With ωB97M-V/SMD//B3LYP-D4 with no outer waters, we obtain for MnF3(OH)²⁻ (aq) (tetrahedral, sextet) a Mn–F Wiberg BO of 0.24 and a Mn–hydroxido Wiberg BO of 0.30.
With ωB97M-V/SMD//B3LYP-D4 with no outer waters, we obtain for [MnF4(H2O)2]⁻ in aqueous solution (octahedral, S = 2) a Mn–F Wiberg BO of 0.43 and a manganese–water Wiberg bond order (WBO) of 0.12.